Calculated properties

We ran r2SCAN meta-GGA on AgZnAl2 (space group C2/m, No. 12) and found that its Re ε_r at 633 nm wavelength is -24 and its absorptive part ε_2 of the complex permittivity for 633 nm light is 22.
When HfPt6Sn (space group P4/mmm) is calculated with r2SCAN meta-GGA, the Re ε_r at 633 nm wavelength is 8.2 and the absorptive part ε_2 of the complex permittivity for 633 nm light is 31.
When LaNi2In5 (space group Immm, No. 71) is calculated with r2SCAN meta-GGA, the Re ε_r at 633 nm wavelength is -0.97 and the absorptive part ε_2 of the complex permittivity for 633 nm light is 21.
When Ba2LaAl2As4 (space group C2/m) is calculated with r2SCAN+rVV10, the Re ε_r at 633 nm wavelength is 10 and the absorptive part ε_2 of the complex permittivity for 633 nm light is 4.6.
We ran r2SCAN meta-GGA on La3Pd4P4 (space group Immm, No. 71) and found that its Re ε_r at 633 nm wavelength is 4.2 and its absorptive part ε_2 of the complex permittivity for 633 nm light is 14.
We ran r2SCAN meta-GGA on LiPa2Pt3 (space group C2/m, No. 12) and found that its Re ε_r at 633 nm wavelength is 2.5 and its absorptive part ε_2 of the complex permittivity for 633 nm light is 21.
We ran r2SCAN meta-GGA on CeCrGe3 (space group P6_3/mmc, No. 194) and found that its Re ε_r at 633 nm wavelength is 8.1 and its absorptive part ε_2 of the complex permittivity for 633 nm light is 27.
When Pd6Ag5Sb (space group Immm, No. 71) is calculated with r2SCAN meta-GGA, the Re ε_r at 633 nm wavelength is -8.8 and the absorptive part ε_2 of the complex permittivity for 633 nm light is 16.
We ran r2SCAN meta-GGA on YMg2In (space group P4/mmm, No. 123) and found that its Re ε_r at 633 nm wavelength is 1.8 and its absorptive part ε_2 of the complex permittivity for 633 nm light is 15.
We ran r2SCAN meta-GGA on Ca2Ru2Zn (space group Immm, No. 71) and found that its Re ε_r at 633 nm wavelength is 2.8 and its absorptive part ε_2 of the complex permittivity for 633 nm light is 19.
When Sc6Mg2CS (space group Fm-3m, No. 225) is calculated with r2SCAN meta-GGA, the Re ε_r at 633 nm wavelength is 3.6 and the absorptive part ε_2 of the complex permittivity for 633 nm light is 21.
When NdPdSn (space group P-62m, No. 189) is calculated with r2SCAN meta-GGA, the Re ε_r at 633 nm wavelength is 2.8 and the absorptive part ε_2 of the complex permittivity for 633 nm light is 18.
When Cu3Au2Zn8 (space group Cmmm, No. 65) is calculated with r2SCAN meta-GGA, the Re ε_r at 633 nm wavelength is -23 and the absorptive part ε_2 of the complex permittivity for 633 nm light is 11.
When Pd6B (space group Fddd) is calculated with r2SCAN meta-GGA, the Re ε_r at 633 nm wavelength is -8.7 and the absorptive part ε_2 of the complex permittivity for 633 nm light is 18.
When Hf2InP (space group R3m) is calculated with r2SCAN meta-GGA, the Re ε_r at 633 nm wavelength is 5.3 and the absorptive part ε_2 of the complex permittivity for 633 nm light is 19.
We ran r2SCAN+rVV10 on SbSe2 (space group P-3m1) and found that its Re ε_r at 633 nm wavelength is 8.2 and its absorptive part ε_2 of the complex permittivity for 633 nm light is 5.0.
When Ca4AgAl3 (space group Pmm2, No. 25) is calculated with r2SCAN meta-GGA, the Re ε_r at 633 nm wavelength is -8.3 and the absorptive part ε_2 of the complex permittivity for 633 nm light is 12.
When LuNi2Al3 (space group P6/mmm, No. 191) is calculated with r2SCAN meta-GGA, the Re ε_r at 633 nm wavelength is -0.82 and the absorptive part ε_2 of the complex permittivity for 633 nm light is 11.
We ran r2SCAN meta-GGA on Ca2Pt8Si (space group Amm2) and found that its Re ε_r at 633 nm wavelength is -7.9 and its absorptive part ε_2 of the complex permittivity for 633 nm light is 24.
When HfTi2B6 (space group P6/mmm, No. 191) is calculated with r2SCAN meta-GGA, the Re ε_r at 633 nm wavelength is 0.41 and the absorptive part ε_2 of the complex permittivity for 633 nm light is 23.
We ran r2SCAN meta-GGA on AlGe (space group Imm2, No. 44) and found that its Re ε_r at 633 nm wavelength is 8.7 and its absorptive part ε_2 of the complex permittivity for 633 nm light is 6.7.
When TiMnCoGa (space group Pmmm) is calculated with r2SCAN meta-GGA, the Re ε_r at 633 nm wavelength is 3.8 and the absorptive part ε_2 of the complex permittivity for 633 nm light is 25.
When Nb2Ru3Ga (space group P4/mmm, No. 123) is calculated with r2SCAN meta-GGA, the Re ε_r at 633 nm wavelength is 16 and the absorptive part ε_2 of the complex permittivity for 633 nm light is 30.
When Ba5SrZn4 (space group P4/mmm, No. 123) is calculated with r2SCAN meta-GGA, the Re ε_r at 633 nm wavelength is -6.4 and the absorptive part ε_2 of the complex permittivity for 633 nm light is 11.